DFT results

Cs₂PtCl₂Br₂ in #25, -1% biaxial strain in the (001) plane by PET-OMAD-S (machine-learned potential) (remark: without LO-TO splitting) → highest zone-center phonon frequency 314 cm-1
Na2Al2PoTe3 in Fmm2 by PBEsol → volume 28.5 Å³/atom